Formula & Symmetry & Functional & Remark & Effective mass of electrons [m₀] \\
\hline
Sc2Te3 & R-3c & DFT (r2SCAN) & doubtful & 0.75 \\